Crystal  Symmetry  Functional  Result
Ba4O5Sr  I4/m  DFT-r2SCAN  ratio of bulk to shear moduli (K/G) 1.95; speed of sound (longitudinal) 4.74 km/s; transverse sound velocity 2.61 km/s; average elastic wave velocity v_m 2.91 km/s; Debye temperature θ_D 317 K; κ_min 0.74 W/m-K
LaRhAl11  C2/m  DFT-r2SCAN  occupation n_5d per La atom 2.4; occupied La 5d band center relative to the Fermi level -2.75 eV; occupation n_4f per La atom 0.2; occupied La 4f band center relative to the Fermi level -1.24 eV; occupation n_4d per Rh atom 8.5; occupied Rh 4d band center relative to the Fermi level -3.54 eV